First-principles data

Crystal & Space group & System & Functional & Remark & Result \\
\hline
ScMo$_{2}$Si$_{2}$ & P4/mbm & - & DFT (r2SCAN) & - & atomic volume 15.2 Å³/atom \\
La$_{2}$PtSn$_{3}$ & Imm2 & - & TM & - & D(E) averaged from about 0.2 eV below to about 0.2 eV above E$_{F}$ 0.562 states/eV per atom \\
MnZnS$_{2}$ & P-4m2 & - & DFT (LDA) & - & net magnetization 0.00 Bohr magnetons per atom \\
Ge$_{5}$SSe$_{3}$Te & R3m & - & DFT-PBEsol & without LO-TO splitting & highest Γ-point phonon frequency 236 cm-1 \\
SrAlInSnO6 & R3 & - & DFT (r2SCAN) & - & frequency of the lowest Γ-point optical mode (negative values denote imaginary frequencies) 104.0 cm-1; average ε$_{∞}$ 3.204; n$_{avg}$ (long-wavelength limit, mean over directions) 1.790; refractive index difference n$_{e}$ − n$_{o}$ -0.162 \\
YbOCl & R-3m & under 2 GPa pressure & r2SCAN+D3(BJ) & - & relative volume variation -4.011 % \\
Nb$_{2}$B$_{3}$ & Imm2 & - & PBEsol+DMFT & - & largest paramagnetic-state d-shell local moment at long times 0.109 μ_B; largest instantaneous d-shell moment m$_{inst}$ 1.687 μ_B; mass enhancement m*/m 1.070 \\
Pb2HgSn3Se6 & C2/m & - & DFT-PBEsol & - & G$_{VRH}$ 18.30 GPa; polycrystalline Young's modulus (Hill) 47.23 GPa; ν$_{VRH}$ 0.290; polycrystalline longitudinal sound velocity 2.870 km/s; transverse sound velocity v$_{t}$ of the polycrystalline aggregate 1.560 km/s; Debye temperature derived from elastic moduli 173.6 K \\